CrSrF<sub>4</sub> (space group C2/c, monoclinic) was studied in r2SCAN+U, where its average atomic basin volume of strontium from Bader analysis equals 16.2 Å³, its average atomic basin volume of chromium from Bader analysis equals 11.9 Å³ and its average atomic basin volume of fluorine from Bader analysis equals 15.0 Å³. Within r2SCAN+rVV10, C<sub>12</sub>H<sub>12</sub>Br<sub>2</sub>Cl<sub>2</sub>CuN<sub>2</sub> (space group P-1, triclinic) is found to have an average atomic basin volume of nitrogen from Bader analysis of 11.8 Å³, an average atomic basin volume of hydrogen from Bader analysis of 6.5 Å³, an average atomic basin volume of copper from Bader analysis of 12.7 Å³, an average atomic basin volume of carbon from Bader analysis of 9.8 Å³, an average atomic basin volume of bromine from Bader analysis of 39.1 Å³ and an average atomic basin volume of chlorine from Bader analysis of 28.3 Å³. C<sub>25</sub>H<sub>30</sub>Cl<sub>2</sub>FeN<sub>6</sub>O<sub>8</sub> (space group P1, triclinic) was studied in r2SCAN+rVV10, where its average atomic basin volume of nitrogen from Bader analysis equals 12.5 Å³, its average atomic basin volume of hydrogen from Bader analysis equals 6.3 Å³, its average atomic basin volume of iron from Bader analysis equals 7.8 Å³, its average atomic basin volume of carbon from Bader analysis equals 9.8 Å³, its average atomic basin volume of oxygen from Bader analysis equals 17.2 Å³ and its average atomic basin volume of chlorine from Bader analysis equals 5.4 Å³. InAg<sub>2</sub>NaF<sub>8</sub> (space group I422, tetragonal) was studied in r2SCAN, where its average atomic basin volume of sodium from Bader analysis equals 8.0 Å³, its average atomic basin volume of silver from Bader analysis equals 15.4 Å³, its average atomic basin volume of indium from Bader analysis equals 10.8 Å³ and its average atomic basin volume of fluorine from Bader analysis equals 13.1 Å³. Ti<sub>8</sub>Gd<sub>7</sub>O<sub>26</sub> (space group P1, triclinic) was studied in r2SCAN+U, where its average atomic basin volume of gadolinium from Bader analysis equals 14.6 Å³, its average atomic basin volume of titanium from Bader analysis equals 7.7 Å³ and its average atomic basin volume of oxygen from Bader analysis equals 14.2 Å³. Cu5Ga2S7 (space group C2) was studied in r2SCAN, where its average atomic basin volume of copper from Bader analysis equals 13.0 Å³, its average atomic basin volume of gallium from Bader analysis equals 12.5 Å³ and its average atomic basin volume of sulfur from Bader analysis equals 23.2 Å³. AgGeIO<sub>6</sub> (space group P-31c, trigonal) was studied in r2SCAN, where its average atomic basin volume of silver from Bader analysis equals 18.8 Å³, its average atomic basin volume of germanium from Bader analysis equals 6.2 Å³, its average atomic basin volume of iodine from Bader analysis equals 8.8 Å³ and its average atomic basin volume of oxygen from Bader analysis equals 13.7 Å³. Within r2SCAN, barium zinc oxide (space group Cmcm, orthorhombic) is found to have an average atomic basin volume of barium from Bader analysis of 22.4 Å³, an average atomic basin volume of zinc from Bader analysis of 10.7 Å³ and an average atomic basin volume of oxygen from Bader analysis of 14.4 Å³. Rh<sub>6</sub>ScY<sub>5</sub> (space group Cmmm, orthorhombic) was studied in r2SCAN, where its average atomic basin volume of yttrium from Bader analysis equals 14.3 Å³, its average atomic basin volume of scandium from Bader analysis equals 10.9 Å³ and its average atomic basin volume of rhodium from Bader analysis equals 25.0 Å³. PtBa<sub>2</sub> (space group R-3m, rhombohedral) was studied in r2SCAN+rVV10, where its average atomic basin volume of barium from Bader analysis equals 44.8 Å³ and its average atomic basin volume of platinum from Bader analysis equals 43.6 Å³. uranium diantimonide (space group P4/nmm, tetragonal) was studied in r2SCAN+rVV10, where its average atomic basin volume of uranium from Bader analysis equals 22.4 Å³ and its average atomic basin volume of antimony from Bader analysis equals 29.9 Å³. C<sub>17</sub>H<sub>18</sub>FeO (space group P1, triclinic) was studied in r2SCAN+rVV10, where its average atomic basin volume of iron from Bader analysis equals 10.3 Å³, its average atomic basin volume of hydrogen from Bader analysis equals 6.5 Å³, its average atomic basin volume of carbon from Bader analysis equals 9.9 Å³ and its average atomic basin volume of oxygen from Bader analysis equals 18.2 Å³. Ga<sub>3</sub>Pd<sub>3</sub>Sc (space group R-3, rhombohedral) was studied in r2SCAN, where its average atomic basin volume of scandium from Bader analysis equals 10.8 Å³, its average atomic basin volume of palladium from Bader analysis equals 19.5 Å³ and its average atomic basin volume of gallium from Bader analysis equals 15.4 Å³. Within r2SCAN, VCo<sub>2</sub>Ge (space group P6<sub>3</sub>/mmc, hexagonal) is found to have an average atomic basin volume of cobalt from Bader analysis of 12.2 Å³, an average atomic basin volume of vanadium from Bader analysis of 10.0 Å³ and an average atomic basin volume of germanium from Bader analysis of 14.3 Å³. Within r2SCAN, Ba3LaTc2O9 (space group P63/mmc) is found to have an average atomic basin volume of barium from Bader analysis of 23.7 Å³, an average atomic basin volume of lanthanum from Bader analysis of 17.7 Å³, an average atomic basin volume of technetium from Bader analysis of 9.7 Å³ and an average atomic basin volume of oxygen from Bader analysis of 13.9 Å³. Within r2SCAN+U+rVV10, CdI2-type vanadium(II) iodide is found to have an average atomic basin volume of vanadium from Bader analysis of 13.3 Å³ and an average atomic basin volume of iodine from Bader analysis of 42.2 Å³. Within r2SCAN, CaCu3Ti4O12 (space group Im-3) is found to have an average atomic basin volume of calcium from Bader analysis of 10.9 Å³, an average atomic basin volume of copper from Bader analysis of 9.5 Å³, an average atomic basin volume of titanium from Bader analysis of 6.8 Å³ and an average atomic basin volume of oxygen from Bader analysis of 11.3 Å³. GaPd<sub>6</sub>Ba<sub>2</sub>Si (space group C2/m, monoclinic) was studied in r2SCAN, where its average atomic basin volume of barium from Bader analysis equals 26.0 Å³, its average atomic basin volume of palladium from Bader analysis equals 22.0 Å³, its average atomic basin volume of gallium from Bader analysis equals 16.3 Å³ and its average atomic basin volume of silicon from Bader analysis equals 13.6 Å³. Within r2SCAN, Al<sub>2</sub>Ba<sub>3</sub>N<sub>4</sub> (space group C2/c, monoclinic) is found to have an average atomic basin volume of barium from Bader analysis of 24.3 Å³, an average atomic basin volume of aluminum from Bader analysis of 4.1 Å³ and an average atomic basin volume of nitrogen from Bader analysis of 19.1 Å³. Within r2SCAN+rVV10, Sr<sub>3</sub>Te<sub>2</sub>Se (space group Immm, orthorhombic) is found to have an average atomic basin volume of strontium from Bader analysis of 20.3 Å³, an average atomic basin volume of tellurium from Bader analysis of 51.8 Å³ and an average atomic basin volume of selenium from Bader analysis of 44.3 Å³. Within r2SCAN, CePt2Sn2 (space group P4/nmm) is found to have an average atomic basin volume of cerium from Bader analysis of 22.3 Å³, an average atomic basin volume of platinum from Bader analysis of 25.4 Å³ and an average atomic basin volume of tin from Bader analysis of 19.7 Å³. Within r2SCAN, RhNb<sub>6</sub>Ta (space group Amm2, orthorhombic) is found to have an average atomic basin volume of tantalum from Bader analysis of 17.6 Å³, an average atomic basin volume of niobium from Bader analysis of 16.9 Å³ and an average atomic basin volume of rhodium from Bader analysis of 20.3 Å³. Within r2SCAN, ZnCu<sub>3</sub>Pt<sub>2</sub> (space group P2<sub>1</sub>/m, monoclinic) is found to have an average atomic basin volume of platinum from Bader analysis of 17.8 Å³, an average atomic basin volume of copper from Bader analysis of 10.9 Å³ and an average atomic basin volume of zinc from Bader analysis of 10.5 Å³. Within r2SCAN+rVV10, PdBi2 (space group Fm-3m) is found to have an average atomic basin volume of palladium from Bader analysis of 20.9 Å³ and an average atomic basin volume of bismuth from Bader analysis of 28.4 Å³.